Calculated properties

Task: estimate the N12 result for orthorhombic indium copper oxide (InCu₃O₂) [No. 64] (remark: doubtful: it includes the strain energy of another functional's geometry).
Answer: energy of formation -0.39 eV per atom

Task: estimate the vdW-DF2 result for monoclinic ordered Ta₀.₅Nb₀.₅W₀.₅Mo₁.₅ [No. 11] (remark: doubtful: it includes the strain energy of another functional's geometry).
Answer: energy of formation -0.03 eV per atom

Task: estimate the PBEsol result for tetragonal calcium lanthanum selenide (Ca₄LaSe₅) [No. 139].
Answer: energy of formation -2.03 eV per atom

Task: estimate the TPSS result for hexagonal Zr₃Pt₂NiAl₃ intermetallic [No. 189] (remark: doubtful: it includes the strain energy of another functional's geometry).
Answer: energy of formation -0.89 eV per atom

Q: What does HSE06 give for tetragonal MgAuCu₂ intermetallic [No. 139] (remark: doubtful: it includes the strain energy of another functional's geometry)?
A: The energy of formation is -0.24 eV per atom.

Task: estimate the r2SCAN+rVV10 result for trigonal lithium manganese iridium oxide (LiMnIrO₆) [No. 149] (remark: doubtful: it includes the strain energy of another functional's geometry).
Answer: energy of formation -1.28 eV per atom

Q: What does PBEsol give for tetragonal PtCu₈ intermetallic [No. 139]?
A: The energy of formation is -0.06 eV per atom.

Q: What does r²SCAN give for orthorhombic SrIn₅ intermetallic [No. 65]?
A: The energy of formation is -0.27 eV per atom.

Task: estimate the SevenNet-l3i5 (machine-learned potential) result for orthorhombic CaPtPdGa₅ intermetallic [No. 44].
Answer: energy of formation -0.58 eV per atom

Task: estimate the HSE06+D3(BJ) result for monoclinic PdGeSe₄ [No. 10] (remark: doubtful: it includes the strain energy of another functional's geometry).
Answer: energy of formation -0.20 eV per atom

Q: What does PET-OMat-S (machine-learned potential) give for orthorhombic ordered Sr₀.₂₅Ca₀.₇₅Au₂Al [No. 44]?
A: The energy of formation is -0.66 eV per atom.

Task: estimate the r²SCAN result for tetragonal Ta₂Co₃Ni₃Al₄ intermetallic [No. 139].
Answer: energy of formation -0.45 eV per atom

Task: estimate the HSE06 result for monoclinic titanium carbide (Ti₆C₅) [No. 12] (remark: doubtful: it includes the strain energy of another functional's geometry).
Answer: energy of formation -1.04 eV per atom

Q: What does mBEEF give for cubic HfNbMn₂ intermetallic [No. 225] (remark: doubtful: it includes the strain energy of another functional's geometry)?
A: The energy of formation is -0.06 eV per atom.

Task: estimate the vdW-DF result for monoclinic hafnium vanadium oxide (HfVO₄) [No. 14] (remark: doubtful: it includes the strain energy of another functional's geometry).
Answer: energy of formation -3.06 eV per atom

Task: estimate the LDA result for rhombohedral Ba₄Pd₄LiAg₃Zn₄ [No. 160] (remark: doubtful: it includes the strain energy of another functional's geometry).
Answer: energy of formation -0.37 eV per atom

Task: estimate the HSE06 result for trigonal Y₃Ag₂Al intermetallic [No. 164] (remark: doubtful: it includes the strain energy of another functional's geometry).
Answer: energy of formation -0.41 eV per atom

Task: estimate the rev-vdW-DF2 result for triclinic palladium tin arsenide (Pd₈SnAs₂) [No. 2] (remark: doubtful: it includes the strain energy of another functional's geometry).
Answer: energy of formation -0.40 eV per atom

Task: estimate the r2SCAN+D3(BJ) result for trigonal Li₂H₆PtO₆ [No. 147].
Answer: energy of formation -1.28 eV per atom

Task: estimate the LDA result for TiV2Sn [P42/mmc] (remark: doubtful: it includes the strain energy of another functional's geometry).
Answer: energy of formation -0.13 eV per atom

Task: estimate the PET-OMat-S (machine-learned potential) result for MnFeNi5Ga [Amm2].
Answer: energy of formation -0.14 eV per atom

Q: What does MACE-MPA-0 (machine-learned potential) give for monoclinic Mo₂W₂ReS₉Te [No. 8] (remark: doubtful: it includes the strain energy of another functional's geometry)?
A: The energy of formation is -0.67 eV per atom.

Q: What does r²SCAN give for monoclinic Ge₂Sn₄S₄TeSe [No. 8]?
A: The energy of formation is -0.29 eV per atom.

Task: estimate the r2SCAN+D3(BJ)-ATM+SOC result for monoclinic ordered In₀.₅Al₀.₅P₀.₂₅Sb₀.₇₅ [No. 8] (remark: doubtful: it includes the strain energy of another functional's geometry).
Answer: energy of formation -0.26 eV per atom

Q: What does MACE-MPA-0 (machine-learned potential) give for rhombohedral Y₂AlIr₃ intermetallic [No. 166]?
A: The energy of formation is -0.89 eV per atom.

Task: estimate the BEEF-vdW result for AuSn2Sb [R3m] (remark: doubtful: it includes the strain energy of another functional's geometry).
Answer: energy of formation 0.01 eV per atom

Task: estimate the r2SCAN+SOC result for orthorhombic HfZr₄CN₄ [No. 44] (remark: doubtful: it includes the strain energy of another functional's geometry).
Answer: energy of formation -1.79 eV per atom

Q: What does MACE-MPA-0 (machine-learned potential) give for rhombohedral Zr₂Nb₃Fe intermetallic [No. 166] (remark: doubtful: it relaxed to a cell whose proportions differ from the given one's by over 8%)?
A: The energy of formation is -0.02 eV per atom.

Q: What does r²SCAN give for rhombohedral AgCo₄MnTe₇Se [No. 160]?
A: The energy of formation is -0.21 eV per atom.

Task: estimate the PBEsol result for Ca3Zn11 [Immm].
Answer: energy of formation -0.24 eV per atom

Task: estimate the PBEsol result for InAlSe2 [P-1].
Answer: energy of formation -0.63 eV per atom

Q: What does r²SCAN give for cubic manganese iridium silicide (Mn₃IrSi) [No. 198] (remark: doubtful)?
A: The energy of formation is -0.45 eV per atom.